When hexagonal ZnSe [No. 186] (uniaxially strained by -2.4% along [112̄0]) is calculated with GGA-PBEsol, the lattice parameter a is 3.987 Å, the c is 32.71 Å, the calculated density is 5.416 g/cm³, the mean nearest-neighbour distance is 2.427 Å, the shortest Se nearest-neighbour distance is 2.427 Å and the first-shell Se bond distance (max.) is 2.442 Å. As measured, unstrained ZnSe (F-43m) has a density of 5.26 g/cm³ (theoretical density).

We ran GGA-PBEsol on tetragonal Co₃Ni₄ [No. 139] and found that its lattice parameter a is 2.438 Å, its c is 24.38 Å, its calculated density is 9.434 g/cm³, its mean nearest-neighbour distance is 2.438 Å, its shortest Ni nearest-neighbour distance is 2.438 Å and its first-shell Ni bond distance (max.) is 2.472 Å.

We ran r2SCAN+D3(BJ) on monoclinic C₂As₂F₁₂N₂Te₄ [No. 14] (pressure: 1 GPa) and found that its lattice parameter a is 6.428 Å, its unit-cell edge length b is 10.26 Å, its c is 12.68 Å, its calculated density is 4.066 g/cm³, its mean nearest-neighbour distance is 1.801 Å and its shortest C nearest-neighbour distance is 1.155 Å.

When tetragonal WPt₅ [No. 123] is calculated with r²SCAN, the lattice parameter a is 2.765 Å, the c is 12.06 Å, the calculated density is 20.88 g/cm³, the mean nearest-neighbour distance is 2.752 Å, the shortest Pt nearest-neighbour distance is 2.739 Å and the first-shell Pt bond distance (max.) is 2.872 Å.

We ran r²SCAN on hexagonal TaW₄MoN₆ [No. 187] (-1.5% biaxial strain parallel to (112̄0)) and found that its lattice parameter a is 2.853 Å, its c is 17.03 Å, its calculated density is 14.97 g/cm³, its mean nearest-neighbour distance is 2.156 Å, its shortest Ta nearest-neighbour distance is 2.189 Å and its first-shell Ta bond distance (max.) is 2.204 Å.

We ran r²SCAN on orthorhombic Ir₂NiCuAl₆ [No. 38] (pressure: 2.5 GPa) and found that its lattice parameter a is 4.385 Å, its unit-cell edge length b is 4.386 Å, its c is 13.87 Å, its calculated density is 8.328 g/cm³, its mean nearest-neighbour distance is 2.535 Å and its shortest Ni nearest-neighbour distance is 2.492 Å.

We ran r²SCAN on rhombohedral ordered PbS₀.₄Se₀.₄Te₀.₂ [No. 160] and found that its lattice parameter a is 4.361 Å, its c is 53.35 Å, its calculated density is 7.856 g/cm³ and its mean nearest-neighbour distance is 3.059 Å.

When monoclinic CoCu₃In₂ [No. 8] is calculated with GGA-PBEsol, the lattice parameter a is 11.79 Å, the unit-cell edge length b is 3.847 Å, the c is 7.632 Å, the calculated density is 9.200 g/cm³, the mean nearest-neighbour distance is 2.564 Å and the conventional unit cell angle β is 92.36 deg.